HSE06 gives PbSi8C (space group R3m) a theoretical band-gap energy of 0.00 eV.
vdW-DF2 gives BeZnSnGeP4 (space group C2) a theoretical band-gap energy of 0.97 eV.
r2SCAN predicts that silicon dioxide (space group P6_322) (-1% uniaxial strain along [1-100]) has a theoretical band-gap energy of 6.18 eV. As measured, unstrained SiO2 (phase not stated) has a band gap of 9.0 eV (300 K).
LDA gives the Co-Pt-Cu-Al compound CoPt2Cu2Al (space group Fmm2) (at 6 GPa) a theoretical band-gap energy of 0.00 eV.
HSE06 gives PbZn3SeTe3 (space group Amm2) (on the lattice of HgZn3SeTe3) a theoretical band-gap energy of 0.00 eV.
HSE06 predicts that Al4N3Sb (space group P-4m2) has a theoretical band-gap energy of 0.00 eV.
HSE06 predicts that AlGa4NP4 (space group R3m) (-4.5% biaxial strain in the (0001) plane) has a theoretical band-gap energy of 0.59 eV.
LDA predicts that NbAl4 (space group I4/m) has a theoretical band-gap energy of 0.00 eV.